{"compound": "GaSb (gallium(III) antimonide)", "system": "antimony antisite on the gallium site (SbGa), charge +2, atom: Sb with 4 Sb at 2.85 Å, part of the defect", "method": "r2SCAN ΔSCF", "remark": "such values missed their lab check, which had only other elements; one k-point can split like atoms by about 0.3 eV", "Sb 3d initial-state CLS vs. defect-free bulk [eV]": 1.72}